Simulation summary

triclinic strontium zinc zirconium oxide SrZnZr7O16 (P1, no. 1); r²SCAN0, of the electrons alone, at long wavelengths; RI: 2.005; Δn: 0.045
orthorhombic Mg4STe3 (Pmm2, no. 25); r²SCAN, of the electrons alone, at long wavelengths; RI: 2.187; Δn: 0.003
clinopyroxene GeMgO3; r²SCAN, of the electrons alone, at long wavelengths; RI: 1.780; Δn: 0.034 [expt.: GeMgO3 (phase not stated): refractive index 1.759 (at 589 nm, greatest principal value)]
monoclinic strontium aluminum oxide SrAl2O4 (P21/c, no. 14); r²SCAN, of the electrons alone, at long wavelengths; RI: 1.665; Δn: 0.021 [expt.: SrAl2O4 (P21): refractive index 1.649 (at 589 nm, least principal value)]
orthorhombic barium bismuth indium sulfide Ba2BiInS5 (Cmc21, no. 36); r²SCAN, of the electrons alone, at long wavelengths; RI: 2.500; Δn: 0.236
rhombohedral yttrium bismuth oxide Y3BiO6 (R-3, no. 148); r²SCAN, of the electrons alone, at long wavelengths; RI: 2.086; Δn: 0.020
Ba3SrLa8F32 (P1); PBE0, of the electrons alone, at long wavelengths; RI: 1.590; Δn: 0.011
LiSr4B3N6 (Im-3m); HSEsol, of the electrons alone, at long wavelengths; RI: 1.952; Δn: 0.000